According to RPBE on r²SCAN geometries, aluminum hopping between interstitial positions in cubic ZrN (Fm-3m, no. 225) (remark: not checked against measurements) has a migration energy for three-dimensional diffusion of 1.96 eV and a dissolution energy of Al at the rate-limiting saddle point (reference: bulk aluminum) of 9.89 eV.
At the r²SCAN-D4//ωB97X-D3(BJ) level, gaseous Si3H8 (name: trisilane) (remark: this method's mean absolute error is over its lab check's limit) shows an ionisation energy (vertical) of 9.78 eV.
At the scalar-relativistic r²SCAN level, the P + Y system (two neutral atoms in free space) (different orbitals for different spins, lowest state found) shows a ⟨S**2⟩ at r = 0.2 Å of 0.00, a ⟨S**2⟩ at r = 0.25 Å of 0.00, a ⟨S**2⟩ at r = 0.3 Å of 0.00, a ⟨S**2⟩ at r = 0.35 Å of 0.00, a ⟨S**2⟩ at r = 0.4 Å of 0.00 and a ⟨S**2⟩ at r = 0.45 Å of 0.00.
According to ωB97X-D3(BJ), gaseous NbOCl3 (name: trichlorooxoniobium) has a Hirshfeld charge of the niobium atom of 0.82 e, a Hirshfeld charge of the oxygen atom of -0.34 e and a Hirshfeld (stockholder) charge of each Cl atom of -0.16 e.
At the LDA on r²SCAN+rVV10 geometries level, (0001)-oriented wurtzite AlN between shorted (110)-oriented molybdenum electrodes (sharp-interface monodomain model, 10 cation planes, Mo (bcc, Im-3m) strained to the film's in-plane cell) (remark: not checked against measurements) shows an out-of-plane electric field E_z inside the film (negative if antiparallel to P) of 2.6 MV/cm.
According to r²SCAN on r²SCAN+rVV10 geometries, an S atom (bonded to 2 H, and to Hf of the surface; donating an H bond to O) of intact adsorbed H2S on clean (-111) face of HfO₂ in the monoclinic phase (surface concentration Γ = 0.76 nm⁻²) (remark: at best metastable, as a reacted form is lower) has a ground-state Bader charge of S of -0.15 e, a net Bader charge of the core-ionized sulfur atom, core-hole charge included of -0.13 e and an increase in the adsorbate's Bader electron population with the core hole (an overestimate of the charge transfer) of 0.26.
At the r2SCAN level, molybdenum in an interstitial position (Moᵢ) in rhombohedral LiNbO₃ (R3c, no. 161) shows a net atomic charge of Mo from Bader analysis, defect charge state 0 of 1.42 e.
According to PBEsol, Cu on Al's site in NiAl (Pm-3m) (remark: not checked against measurements) has an E_f − E_f,min for Cu sites, Ni-rich limit bounded by zero native defect formation energy of 0.00 eV, an E_f − E_f,min for Cu sites, Al-rich limit bounded by zero native defect formation energy of 1.24 eV and a formation energy above that of the most favorable Cu site, for chemical potentials at the middle of their allowed range of 0.24 eV.
According to PBEsol on r²SCAN geometries, Ag interstitial in a-Ti₄₇N₃₃O₂₀ (geometry-optimized from the largest cavities, site average) (remark: the same calculation in r2SCAN missed its lab check; a learned potential made the glass; other atoms move most in some hops; some hops don't start from their lowest state; single hops understate the barrier to diffusion) has a lowest hopping barrier (single jump) of 1.29 eV and an E_sol at the TS of the minimum-barrier hop (vs. bulk Ag) of 3.53 eV.
According to ωB97X-D3(BJ), gaseous Mg(O2CH) (name: (formato)magnesium) has a Hirshfeld charge of the magnesium atom of 0.40 e, a Hirshfeld charge on the formato ligand of -0.40 e, a spin population (Hirshfeld) of the magnesium atom of 0.93 and a Hirshfeld spin population on the formato ligand of 0.07.
According to ωB97X-D3(BJ), the reactant complex of the gas-phase protolysis Ni(acac)2 + HCl → Ni(acac)Cl + Hacac (triplet; Hacac: acetylacetone (enol), acac: acetylacetonate) has a Hirshfeld charge of the first reactant fragment of 0.10 e and a spin density summed over the first reactant's atoms of 2.00.
According to rev-vdW-DF2, CH₃C(CH)CH₃/Ru(10-15) (remark: this method missed its lab check) has a formation energy ΔE_f with respect to gaseous CH₄ and H₂ of 2.06 eV.